DFT results

When dissociative ionization of gaseous ReO2F into ReOF + O⁺ + 2 e⁻ by electron impact is calculated with PBE0-D3(BJ)//ωB97X-D3(BJ) (remark: not checked against measurements), the thermodynamic threshold (T = 0 K) is 20.59 eV.

When polar orthorhombic (Pca21) HfO2 with Ti on 6.25% of the cation sites (clamped to the polar phase's (001) plane at -3% biaxial strain, in its own lowest orientation, one quasi-random Hf30Ti2O64 cell) is calculated with LDA (remark: not checked against measurements), the total energy relative to the ferroelectric orthorhombic (Pca2_1) film is -65.4 meV per formula unit.

When bis(ethylbenzene)molybdenum adsorbed on a full inhibitor layer of (dimethylamino)trimethylsilane (bound by SiMe3(NMe2) + H* → SiC3H9* + C2H7N; 2.7 per nm²) on a-Al2O3 (7.2 OH/nm²) (slab cell with a surface area of 1.11 nm²) is calculated with rev-vdW-DF2//r2SCAN+rVV10 (remark: not checked against measurements; crowded by its periodic images; one patch of a glass that a learned potential made; the slab has a lower form), the non-dissociative adsorption energy (negative if bound) is -0.76 eV.

When an In-on-Hf substitution (InHf) in monoclinic hafnium dioxide (space group No. 14) (charge +1, spin 1, about C1 symmetry, nucleus: O with 3 Hf at 2.04 to 2.16 Å, 2.65 Å from the atom with the most spin) is calculated with r2SCAN on HSE06 geometries (remark: a lower, rearranged state exists; in a test radical the isotropic part was over 25% off the all-electron value), the ¹⁷O isotropic hyperfine coupling constant is -9.55 MHz and the anisotropic ¹⁷O hyperfine coupling constant b (A∥ = a + 2b) is -9.49 MHz.